rock-salt HfN (Fm-3m) | DFT-r2SCAN | degree of elongation of the equilibrium particle shape: 1 | flatness of the Wulff polyhedron: 1 | percentage of total facet area from the dominant form in the equilibrium morphology: 67.1 % | weighted surface energy γ̄ (Wulff shape): 1.78 J m-2 | formation energy of a 5-nanometer particle: -1.703 eV per atom | sphericity of the Wulff shape: 0.87
ScAl₂Ge (I4/mmm) | r2SCAN+rVV10 | degree of elongation of the equilibrium particle shape: 1.13 | flatness of the Wulff polyhedron: 1 | percentage of total facet area from the dominant form in the equilibrium morphology: 27 % | weighted surface energy γ̄ (Wulff shape): 1.361 J m-2 | formation energy of a 5-nanometer particle: -0.271 eV per atom | sphericity of the Wulff shape: 0.96